HSE06+SOC gives the Ga0.75Al0.25N/AlN heterojunction on GaN(0001) an electron barrier from the first layer into the second of 1.10 eV, a computed first layer's gap of 3.68 eV and a computed second layer's gap of 5.08 eV. r2SCAN+rVV10 gives rhombohedral MgCN2(01-12) with a cubic LiCl(100) overlayer a work of separation of 0.315 J/m², a shortest distance across of 2.16 Å and an interface dipole of 0.226 eV. r²SCAN predicts that TiVW2 (Fm-3m) has a formation energy of 0.0 eV/atom. r2SCAN with HSE06 band edges gives AuGa2 on ZnS(001) (remark: this method failed a lab check: a barrier's change between two contacts on one III–V crystal; this method failed a lab check: a barrier's change between two nitrides or other such compounds on Si or Ge) an electron barrier of 1.11 eV and a hole barrier of 2.25 eV. r²SCAN predicts that rhombohedral LaBN2 (R-3c) (partner: Ag(001)) has a work of adhesion to Ag(001) by r2SCAN of 0.78 J/m², a wetting ratio with Ag(001) by r2SCAN of 0.39 and an energy of the interface with Ag(001) by r2SCAN of 1.46 J/m². r2SCAN+rVV10 gives tetragonal CaGeN2(001) with a tetragonal ZnGeP2(100) overlayer a work of separation of 1.80 J/m², a shortest distance across of 1.67 Å and an interface dipole of 1.70 eV. r2SCAN+rVV10 with HSE06 band edges gives the rhombohedral Mo3Te4(10-11)/tetragonal ZrO2(001) interface (remark: this method failed a lab check: a barrier's change between two metals on one substrate) an electron barrier of 2.18 eV and a hole barrier of 3.51 eV. HSE06+SOC gives the AlP/Ga0.6875Al0.3125As heterojunction on GaAs(001) an electron barrier from the first layer into the second of 0.585 eV, a hole barrier from the first layer into the second of -0.753 eV, a computed first layer's gap of 1.89 eV and a computed second layer's gap of 1.72 eV. r2SCAN+rVV10 with HSE06 band edges gives a film of trigonal MgBr2(0001) on cubic AlP(110) a valence offset (film less substrate) of -1.70 eV and a conduction offset (film less substrate) of 1.49 eV. r2SCAN+rVV10 predicts that cubic Hg4Al6Te13 (I-43m) has a volume of 37 Å³/atom. r2SCAN+rVV10 with HSE06 band edges gives Pnma YF3(010) on Fm-3m BaSe(100) a valence offset (film less substrate) of -5.47 eV and a conduction offset (film less substrate) of 2.18 eV. r²SCAN gives hexagonal Zr6Re6AlSi5 (P-62c) a shear modulus of 131 GPa and a Young's modulus of 327 GPa. r2SCAN+rVV10 gives Fm-3m KBr(100) on Fd-3m Si(111) a shortest distance across of 2.45 Å. r2SCAN+rVV10 with HSE06 band edges predicts that a film of rhombohedral KLuS2(0001) on cubic ThO2(111) has a valence offset (film less substrate) of 4.64 eV and a conduction offset (film less substrate) of 1.89 eV. r2SCAN+rVV10 gives trigonal PtS2(0001) with an orthorhombic Cu3Al(100) overlayer a shortest distance across of 2.24 Å and an interface dipole of -0.459 eV. r2SCAN+rVV10 predicts that cubic BaF2(111) with a cubic Ag(111) overlayer has a shortest distance across of 2.58 Å and an interface dipole of 0.995 eV. r²SCAN gives BeTe(001) with a Gd3Si5 overlayer an interface energy of -0.555 J/m². r2SCAN+rVV10 with HSE06 band edges gives a film of cubic LiF(100) on trigonal Nd2O3(0001) (remark: 4f levels left out) a valence offset (film less substrate) of -3.08 eV and a conduction offset (film less substrate) of 3.49 eV. r²SCAN predicts that cubic Zr2OsZn (Fm-3m) has a formation energy of -0.4 eV/atom. r2SCAN+rVV10 gives cubic FeNi3(111) with a cubic Pt(111) overlayer a work of separation of 4.62 J/m², a shortest distance across of 2.40 Å and a contact potential of 0.601 eV. r2SCAN+rVV10 predicts that Pca21 HfO2(100) on P42/nmc ZrO2(001) has a work of separation of 3.52 J/m², a shortest distance across of 2.13 Å and an interface dipole of 0.161 eV. r²SCAN gives Zr2Ta2GaB6 (P-6m2) a bulk modulus of 231 GPa. r2SCAN+rVV10 with HSE06 band edges gives the cubic ThRh3(110)/cubic BaO(100) interface, coincidence cell 2 (remark: this method failed a lab check: a barrier's change between two metals on one substrate) an electron barrier of 0.852 eV and a hole barrier of 2.37 eV. r2SCAN+rVV10 with HSE06 band edges predicts that the hexagonal Ti(0001)/hexagonal BaAgSb(10-10) interface (remark: this method failed a lab check: a barrier's change between two metals on one substrate) has an electron barrier of 0.520 eV and a hole barrier of -0.165 eV.